Calculated properties

Q: What does LMBJ give for K2CdSnS4 (I-42m, no. 121)?
A: The computed smallest direct gap is 3.366 eV.

Task: estimate the MN12-SX result for MgCd2S2Se (Imm2, no. 44) (at 1 GPa).
Answer: computed smallest direct gap 2.373 eV

Q: What does DFT-PBEsol give for NaLiZrSe3 (C2/m, no. 12) (+0.8% biaxial strain in the (001) plane)?
A: The computed smallest direct gap is 1.288 eV.

Q: What does GW (G₀W₀@PBEsol) give for Ca3Ga2O6 (I4/mmm) (at 9 GPa)?
A: The computed smallest direct gap is 4.627 eV.